Calculated properties

Pb4SnS3Se2 [No. 139], under 2 GPa / LDA / volume 24.5 Å³/atom
ordered K2LiAl0.5Ga0.5P2 [No. 23], ε_biax = +1.5% in the (001) plane / PBEsol / volume 23.0 Å³/atom